First-principles data

* monoclinic SnLiKF4 (P21/m, #11): r²SCAN electron density of states mass 2.8 m_e, effective density of conduction states at 300 K 1.2e+20 per cm³, distance to the next conduction band 0.78 eV, hole mass 1.9 m_e, hole density of states mass 3.7 m_e, effective density of valence states at 300 K 1.8e+20 per cm³